Computed values

formula, space group, system, theory, result
Sr2MgB2S6, "C2/m, monoclinic", -, SevenNet-l3i5 (machine-learned potential), shear modulus (Hill average) 14.61 GPa; Young's modulus (Hill average) 39.00 GPa; Poisson's ratio (Hill average) 0.334; longitudinal speed of sound in a polycrystal 4.489 km/s; transverse speed of sound in a polycrystal 2.239 km/s; elastic Debye temperature 269.3 K
TaNbC, "P3m1, trigonal", "under biaxial strain of +4.5% in the (10-10) plane, other dimensions fixed", PET-OMat-S (machine-learned potential), "energy relative to the unstrained cell 86.12 meV/atom; mean in-plane stress, positive in tension 19.65 GPa"